Computed values

Within DFT-LDA, the (211) surface of W5Si3 (I4/mcm) is found to have a surface energy per unit area of 2.7 J/m^2.

a (112)-oriented D022 VNi<sub>3</sub> surface (no spin) was studied in r²SCAN, where its vacuum work function equals 5.1 eV.

Ti<sub>6</sub>Fe<sub>7</sub>Al<sub>17</sub> (Fm-3m) was studied in r²SCAN, where its mean atomic volume equals 14 A^3/atom.

theta-copper dialuminide (I4/mcm) was studied in r²SCAN, where its proportion of the equilibrium crystal habit covered by {001} faces equals 0.0 %.

MnRh<sub>5</sub>Zn<sub>6</sub> (Immm) was studied in r²SCAN, where its degree of current spin polarization (negative when minority-spin dominated) equals 0.00 %, its minimum plasma frequency over all directions equals 3.97 eV, its intraband plasma frequency maximised over crystal directions equals 4.51 eV, its product of bulk resistivity and electron mean free path equals 16.8 10⁻¹⁶ Ω m², its product of bulk resistivity and mean free path along the most favourable axis equals 15.0 10⁻¹⁶ Ω m² and its worst-axis ρλ product equals 18.9 10⁻¹⁶ Ω m².

ZnBeTe<sub>2</sub> (P-4m2) was studied in r2SCAN+rVV10, where its net magnetization equals 0.0 Bohr magnetons per atom.

Within HSE, Cu3As (Pm-3m) is found to have a calculated E<sub>gap</sub> of 0.0 eV.

Hg2Au3In3Te8 (P-4) was studied in r2SCAN+rVV10, where its mass density equals 7.35 g cm⁻³, its decomposition energy (negative if stable) equals 52 meV per atom, its cohesive energy per atom equals 2.78 eV atom⁻¹ and its N(E<sub>F</sub>) equals 0.00 per eV per atom.